Computed values

HfPtSi in Pnma by TM → computed occupied-unoccupied gap 0.000 eV
KAuTe in P63/mmc by MS0 → computed occupied-unoccupied gap 0.000 eV
Sr2Au2PAs in P-6m2, Vac_Au[0] (next to 3 As), 24-atom host supercell by r2SCANh → computed occupied-unoccupied gap 0.000 eV
Ga4PAsSb2 in Amm2 by DFT-PBEsol → computed occupied-unoccupied gap 0.000 eV